Cu3In [P63/mmc, No. 194] / r2SCAN / N(E) within ~0.4 eV of EF 0.306 states/eV per atom
CoPdNi5 [R3m], (11-20) surface, 6.3 Å film / r2SCAN / N(E) within ~0.2 eV of EF 0.914 states/eV per atom / spin polarisation near the Fermi level -67.30 % / max. atomic spin moment ms 2.110 Bohr magnetons
HfSe3 [P21/m, No. 11], Cd on the Se site (site 2 of 3), 1 out of 24 / optB88-vdW (remark: doubtful: it includes the strain energy of another functional's geometry) / substitution energy 0.05 eV
MgZrIrIn [F-43m, No. 216], Cd on the In site, 1 out of 8 / r2SCAN / a-axis length 6.597 Å / mean dopant–neighbour distance over the 8 closest atoms 2.848 Å / relative change in volume per atom 0.024 %